transition-state theory on optB88-vdW//r2SCAN+rVV10 (no better than guessing on published processes) run on bare Ru(0001) surface versus a methylated amorphous SiO₂ surface used to model SiOCH, with 2.8 Si-CH₃ and 1.4 OH per nm², initial uptake of bis(ethylcyclopentadienyl)ruthenium after the inhibitor 3-hexyne (100 Pa; a layer with a one-molecule gap in each cell wherever it stays), precursor partial pressure 10 Pa (remark: r2SCAN+rVV10 missed its lab check on sticking probabilities; first steps on ideal surfaces, not a film's selectivity; one patch of a glass that a learned potential made; the limits are for a further step that takes 1 s or no time; the slab may have a lower form; this approach missed its lab check on selectivity; uptake on Ru(0001) is rough; uptake on SiOCH may be too high) finished: lower bound on the uptake rate on Ru(0001) relative to that on SiOCH at 150 °C, as log10 = 8.9, upper limit of the log10 uptake-rate ratio Ru(0001)/SiOCH at 150 °C = 12.6